Calculated properties

Formula & Symmetry & Functional & Result \\
\hline
SrAgTaS$_{4}$ & P2$_{1}$/m, No. 11 & r2SCAN+rVV10 & electron mass parallel to the b-axis 0.88 m₀; electron effective mass m$_{e}$* at 5° from a 1.7 m₀; m$_{e}$* at 5° from the ab-plane normal 11 m₀ \\
Hf$_{3}$NiAl$_{2}$N & Fd-3m, No. 227 & r2SCAN meta-GGA & intraband plasma frequency 1.63 eV; RMS Fermi velocity 2.75 ×10⁵ m/s; product of resistivity and mean free path 53.3 ×10⁻¹⁶ Ω m² \\